First-principles data

crystal & symmetry & system & method & remark & result \\
\hline
C9H21P & P-1 & H vacancy, site 2i at 0.21 0.45 0.49, in equilibrium with the phases into which the crystal would decompose & r2SCAN+rVV10 with HSE06 band edges & - & formation energy (charge +1, Fermi level at VBM) 0.76 eV; formation energy (charge 0, Fermi level at VBM) 1.50 eV; formation energy (charge -1, Fermi level at VBM) 5.38 eV \\
beta-Ga2O3 & C2/m & Cl on O's site next to N on O's site & HSE06 hybrid DFT & - & association energy (positive = bound) for Cl$_\text{O}^{•}$ + N$_\text{O}^{•}$ -> (Cl$_\text{O}$–N$_\text{O}$)$^{••}$ -0.26 eV; association energy (positive = bound) for Cl$_\text{O}^{•}$ + N$_\text{O}^{×}$ -> (Cl$_\text{O}$–N$_\text{O}$)$^{•}$ 0.05 eV; association energy (positive = bound) for Cl$_\text{O}^{•}$ + N$_\text{O}$′ -> (Cl$_\text{O}$–N$_\text{O}$)$^{×}$ 0.68 eV \\
Ba$_{2}$InTaO$_{6}$ & Fm$\bar{3}$m, no. 225 & F$_\text{O}$ center & r2SCAN with HSE06 band edges & further charges may be stable & luminescence band width at 300 K for capture of a hole by the defect with charge 0 0.72 eV \\
YFe2O4 & R-3m & (10-17) surface, ending in O over half a plane of Fe and O & r2SCAN meta-GGA & - & isotropic part of the surface stress tensor (positive for tension) 1.6 N/m \\